Computed values

Within r²SCAN+rVV10, monoclinic (P21/c) ZrO2 with Sc on 12.5% of the cation sites and Nb on 12.5% of the cation sites (stress-free, one quasi-random Zr24Sc4Nb4O64 cell) is found to have an average Born effective charge of Sc of 4.00 e, an average Born effective charge of Zr of 5.35 e, an average Born effective charge of Nb of 6.29 e and an average Born effective charge of O of -2.65 e. Within scalar-relativistic LDA, an isolated pair of neutral F and Fe atoms (lowest electronic state found, relative to the separate atoms) (remark: not checked against measurements) is found to have an interaction energy at a separation of 0.125 Å of 11302.2 eV, an interaction energy at a separation of 0.15 Å of 8173.2 eV, an interaction energy at a separation of 0.2 Å of 4637.0 eV, an interaction energy at a separation of 0.25 Å of 2874.1 eV, an interaction energy at a separation of 0.3 Å of 1915.3 eV and an interaction energy at a separation of 0.35 Å of 1338.8 eV. the gas-phase reaction InH2(SH) → InH + H2S was studied in ωB97M-V//PBE0-D3(BJ) (remark: not checked against measurements), where its enthalpy of activation, ΔH‡, at T = 298 K for one step equals 208.0 kJ/mol, its single-step barrier height in Gibbs free energy at 298 K and 1 bar equals 205 kJ/mol, its single-step barrier height in Gibbs free energy at 500 K and 1 bar equals 203 kJ/mol and its single-step barrier height in Gibbs free energy at 700 K and 1 bar equals 202 kJ/mol. Mn on Hf's site in monoclinic HfO2 [P21/c] (charge 0, spin 3/2, about C1 symmetry, nucleus: O with 1 Mn at 1.86 Å and 2 Hf at 2.08 to 2.09 Å, 1.86 Å from the atom with the most spin) was studied in DFT-HSE06, where its l = 1 component of the spin population in the atom's PAW sphere equals -0.058 electrons.